First-principles data

r2SCAN + Boltzmann transport with a constant mean free path run on TiSnSb in Fddd, r2SCAN structure, axes a < b < c (remark: this method missed its lab check; the mean Hall coefficient's sign depends on the scattering that is assumed; the bands' parts of the mean Hall coefficient nearly cancel, so unequal scattering could change even its sign) finished: ordinary weak-field Hall coefficient at 295 K (negative if electron-like) (field along a) = 5.24 ×10⁻¹⁰ m³/C, ordinary weak-field Hall coefficient at 295 K (negative if electron-like) (field along b) = -1.68 ×10⁻¹⁰ m³/C, ordinary weak-field Hall coefficient at 295 K (negative if electron-like) (field along c) = 2.47 ×10⁻¹⁰ m³/C, ordinary weak-field Hall coefficient at 295 K (negative if electron-like) (averaged over directions) = 2.01 ×10⁻¹⁰ m³/C
r2SCAN run on amorphous indium gallium zinc oxide with an atomic ratio of In:Ga:Zn = 3:1:2, O atom (neighbours In at 2.16 Å (which has 5 O), In at 2.16 Å (5 O), Ga at 2.17 Å (5 O), In at 2.24 Å (6 O)), pristine, quenched model 4 (remark: not checked against measurements; a learned potential made the glass) finished: initial-state O 1s binding-energy shift (relative to its element's mean in the defect-free film) = -0.35 eV
r2SCAN-D4//ωB97X-D3(BJ) run on gas-phase dissociation Se(SiMe3)Cl → SeCl + SiMe3 (remark: not checked against measurements) finished: bond dissociation energy at 0 K = 3.22 eV
rev-vdW-DF2 run on the transition state for diffusion of N into the Al(111) surface, 2.0 N atoms/nm², between its most stable site on the surface and that up to 2.15 Å deep finished: vibrational frequency of N in the fixed host (lower of two modes across the path) = 364 cm⁻¹, vibrational frequency of N in the fixed host (higher of two modes across the path) = 563 cm⁻¹
r2SCAN+rVV10 run on wurtzite GaN with Lu on 33.3% of the cation sites, stress-free, one quasi-random Ga32Lu16N48 cell finished: mean Bader charge of Ga = 1.63 e, mean Bader charge of Lu = 1.94 e, mean Bader charge of N = -1.73 e
r2SCAN+rVV10 run on In-doped wurtzite AlN with In on 33.3% of cation sites, uniform switching path through layered-hexagonal, (0001) film, ε_biax = +3%, one quasirandom Al₃₂In₁₆N₄₈ cell finished: volume per cation site (at the transition state) = 22.45 Å³, c/a ratio (at the transition state) = 1.393, computed band gap (at the transition state) = 2.02 eV
PBEsol run on intermetallic Pt₂CuIn in No. 123 (remark: not checked against measurements) finished: ballistic conductance per area (across the (001) plane) = 0.567 ×10¹⁵ S/m², ballistic conductance per area (across the (100) plane) = 0.431 ×10¹⁵ S/m², ballistic conductance per area (across the (110) plane) = 0.429 ×10¹⁵ S/m², ballistic conductance per area (across the (101) plane) = 0.525 ×10¹⁵ S/m², ballistic conductance per area (across the (111) plane) = 0.499 ×10¹⁵ S/m², ballistic conductance per area (mean over all planes) = 0.488 ×10¹⁵ S/m²
LDA run on wurtzite GaN with Y on 8.33% of the cation sites, (0001) film at 0% biaxial strain, one quasi-random Ga44Y4N48 cell, single domain (remark: not checked against measurements) finished: piezoelectric constant e33 = 1.18 C/m², piezoelectric constant e31 = -0.54 C/m², piezoelectric constant e15 = -0.33 C/m², piezoelectric constant e31,f of a clamped film = -0.94 C/m²
r2SCAN+rVV10 run on ZrO₂ (polar orthorhombic Pca2₁) doped with Mg on 3.12% of the cation sublattice and charge-balanced by vacancies on 1.56% of O sites, (001) film, +1% epitaxial strain, one Zr₃₁MgO₆₃ SQS supercell finished: effective coordination number of Mg = 5.3, mean bond length of Mg = 2.100 Å, effective coordination number of Zr = 6.6, mean bond length of Zr = 2.149 Å, effective coordination number of O = 3.4, mean bond length of O = 2.147 Å
ωB97M-V/SMD//B3LYP-D4 run on Si–Si bond-breaking reaction between liquid water and an edge Si(OH)₂-Si unit of the H-saturated Si10 cage representing a silicon (100) facet, in neat water with 3 additional explicit waters, direct route without adduct formation (remark: this method missed its lab check) finished: electronic energy of the reactant complex relative to the separated reactants = -43.4 kJ/mol, electronic energy of the first transition state relative to the separated reactants (Si-O forms, Si-Si breaks and H transfer) = 25.3 kJ/mol, electronic energy of the intermediate relative to the separated reactants (with the bond broken and a new group on the center) = 3.8 kJ/mol, electronic energy of the second transition state relative to the separated reactants (2 H transfers) = 24.5 kJ/mol, electronic energy of the product complex relative to the separated reactants = -122.5 kJ/mol
r2SCAN run on amorphous In-Ga-Zn oxide (In:Ga:Zn = 1:3:2), O atom (bonded to 1 In and 2 Ga at 1.86 to 2.19 Å), defect-free, quenched sample 5 (remark: such values missed their lab check; a learned potential made the glass; the sign means little, as η is near 1) finished: quadrupole coupling C_Q of ¹⁷O = 2.49 MHz, field-gradient asymmetry η = 0.93
scalar-relativistic r2SCAN run on isolated neutral N–Si diatomic system, best candidate found for the electronic ground state finished: energy of the next electron configuration found above the lowest (0.1 Å apart) = 0.26 eV, energy of the next electron configuration found above the lowest (0.125 Å apart) = 0.37 eV, energy of the next electron configuration found above the lowest (0.8 Å apart) = 0.03 eV
r2SCAN+rVV10 run on H₂O₂ on hydroxylated monoclinic ZrO₂(1̄11) with 4.5 bridging OH per nm², undissociated, 0.75 molecules/nm² (remark: not checked against measurements; at best metastable, as a reacted form is lower in r2SCAN+rVV10; a bond of the surface opens) finished: adsorption energy (negative if bound) = -1.42 eV
ωB97M-V with measured sublimation enthalpies and rev-vdW-DF2's formation energy of the solid run on reaction TiCpCl3(g) + Si2Cl6(g) + 7 H2(g) → TiSi2(s) + 5/2 C2H4(g) + 9 HCl(g) (remark: this method missed its lab check) finished: reaction enthalpy at 298 K = 6.56 eV
ωB97M-V//ωB97X-D3(BJ) run on gas-phase dissociative electron attachment e⁻ + Hf(NEt2)3 → Hf(NEt2)2 + NEt2⁻ (remark: not checked against measurements) finished: thermochemical threshold energy at 0 K = 3.17 eV
PBE0-D3(BJ) run on gas-phase reaction TeClI → TeCl + I finished: Te-I distance to the leaving ligand in the reactant = 2.670 Å, total Wiberg-Mayer bond order to the leaving ligand = 1.01, relaxed force constant of the bond that breaks = 171 N/m, Bader charge on the leaving ligand in the reactant = -0.17 e, electronic dissociation energy to unrelaxed fragments = 215 kJ/mol
HSE06 on r2SCAN geometries run on carbon (C) in No. 227, Ga replacing C at the coherent twin interface with (111) twin plane, charge state -1 (remark: not checked against measurements) finished: segregation energy (on the site nearest the fault plane, negative if bound) = -0.341 eV
r2SCAN+rVV10 run on a-Si₃N₄ surface bearing 4.3 NH₂ groups and 4.3 NH groups per nm², reaction [C5H9O2]* + HfCp(NMe2)3 → NMe2* + [C5H9O2]Hf(C5H5)(NMe2)2 (HfCp(NMe2)3 = (cyclopentadienyl)tris(dimethylamido)hafnium) at a full inhibitor layer of pivalic acid (bound by tBuCOOH + NH2* → C5H9O2* + NH3; 3.4 per nm²), 1.16 nm² of surface per supercell (remark: not checked against measurements; from a constrained structure, not a true saddle; its edge-sharing tetrahedra may be unusually reactive; one patch of a glass that a learned potential made; other bonds change too; the slab has a lower form) finished: transition-state energy (relative to the separated reactants) = 5.83 eV, activation barrier (from the adsorbed state) = 6.58 eV
BEEF-vdW on rescaled rev-vdW-DF2 geometries run on N absorbed interstitially just under the (110) surface of Mo, least tightly bound of 6 adsorbed N per cell (10.7 per nm²), incorporated at its most favorable site up to 2.15 Å into the slab, with the others kept on the surface (remark: the same calculation in rev-vdW-DF2 missed its lab check on pure metals) finished: energy relative to N on the surface = -0.15 eV
ωB97X-D3(BJ) run on gaseous RuOCl3⁻, singlet, anion of: trichlorooxoruthenium finished: zero-point energy = 0.180 eV, lowest harmonic wavenumber = 88 cm-1, highest harmonic wavenumber = 1016 cm-1
PBE0-D3(BJ) on r2SCAN+rVV10 geometries run on amorphous SiOC (9 at.% C, no H, modeled as Si₄₂C₁₀O₆₄), reaction Si-C + H2O → Si-OH + H-C of one molecule with one Si-C bond, one site selected for low TS energy, d(Si–C) = 1.94 Å, attacked Si with 3 O and 1 C neighbors, leaving C with 4 Si, ∠Si–C–Si = 106°, 110°, 114° from the attacked bond (remark: the same calculation in r2SCAN+rVV10 missed its lab check on reaction energies; the glass is a bond-switching model) finished: reaction energy (from the free gas and the empty glass, negative if favourable) = -1.33 eV
rev-vdW-DF2//r2SCAN+rVV10 run on bare Si(001)-(2×1) surface, biaxial strain −3.0%, reaction Pb (adatom) + Si (top layer) → Pb (top layer) + Si (adatom) (an adatom's exchange into the top layer), slab model with a 2.22 nm² lateral cell (remark: not checked against measurements) finished: reaction energy = 0.42 eV
r2SCAN-D4//PBE0-D3(BJ) run on gas-phase reaction Sn(SiH3)Cl3 → Sn(SiH3)Cl2 + Cl finished: bond dissociation enthalpy at 298 K = 354.6 kJ/mol
r2SCAN with semicore states run on low-density amorphous structure of InGaZnO₄ at 4.75 grams per cubic centimetre, O atom (bonded to 1 In and 2 Zn at 1.92 to 2.04 Å), pristine, quenched model 1 (remark: such values missed their lab check; a learned potential made the glass) finished: quadrupole coupling C_Q of ¹⁷O = -3.74 MHz
LAK ΔSCF on r2SCAN geometries run on amorphous indium gallium zinc oxide with an atomic ratio of In:Ga:Zn = 4:2:3, In atom (with a share of the trapped electrons; neighbours O at 2.13, 2.23, 2.26, 2.26 and 2.31 Å; nearest metal In at 2.75 Å; 2.09 Å from the defect) at an O vacancy holding one H (charge -1; as H on metal; the missing O was bonded to 3 In; nearest metals In at 1.4 Å, In at 2.1 Å, In at 2.3 Å, Zn at 2.9 Å and Zn at 3.3 Å) (remark: not checked against measurements; a learned potential made the glass; it may ionize in a larger cell; metals trap two of the electrons, and in HSE06 such forms are almost never as stable as charge +1; without the cell's charged background, about 0.2 eV higher per unit of positive charge) finished: core-level In 3d binding-energy shift (relative to its element's mean in the defect-free film) = -0.81 eV
transition-state theory on optB88-vdW//r2SCAN+rVV10 run on amorphous SiO₂ surface bearing 4.1 OH groups per nm², reaction O-H* + MoOF4 → O-MoOF3* + HF at a full inhibitor layer of acetic acid (bound by AcOH + OH* → C2H3O2* + H2O; 3.4 per nm²), 10 Pa gas pressure, 1.45 nm² cell (remark: not checked against measurements; one patch of a glass that a learned potential made; the slab has a lower form; with estimated vibrations) finished: log10 of the rate constant of the reaction from the adsorbed state in s⁻¹ (400 °C) = -0.7
r2SCAN run on Σ9 (221)[1-10] symmetric tilt grain boundary in CsCl-type NiAl (remark: not checked against measurements; a lower structure may exist; the cut leaves faces that lie above the crystal's plain ones) finished: work of separation = 4.05 J/m²
RPBE ΔSCF on r2SCAN+rVV10 geometries run on Ir(111) slab with a p(2×2) array of O adatoms in threefold fcc positions (¼ monolayer), N atom (bonded to 2 H, and to 2 Ir of the surface) of intact adsorbed NH2, areal coverage of 0.98 per square nanometer finished: core-level N 1s binding energy (from the Fermi level, calibrated to one measured line) = 398.50 eV
r2SCAN run on tantalum heminitride (Ta₂N) in No. 162, Oᵢ migration, highest-energy TS for 3D migration, O coordination: 4 Ta + 3 N (remark: rough, from a coarse k-mesh) finished: relaxation volume = 8.2 Å³
B3LYP-D4/C-PCM run on aqueous cleavage of the Si-Si bond of Si(SiH3)(PH2)(OH)-SiH3 (a cluster model of silicon with phosphorus) by F⁻, 3 additional explicit water molecules, 1 M etchant, associative mechanism (remark: this method missed its lab check) finished: Gibbs energy rise at 25 °C (between the two points that set ωB97M-V's barrier) = 88.9 kJ/mol
r2SCAN+rVV10 on rescaled PBEsol geometries run on ruthenium monoaluminide (RuAl) in No. 221, step along [010] on the Al-terminated (100) surface, unreconstructed, monatomic height (remark: this method missed its lab check; not resolved from 1) finished: ratio of step energies (this one's per length to that of the step along [011]) = 1.01
LDA run on anatase-type TiO₂, coherently strained (001) film, biaxial ε_∥ = -2%, I41/amd symmetry (remark: not checked against measurements) finished: computed band gap = 2.33 eV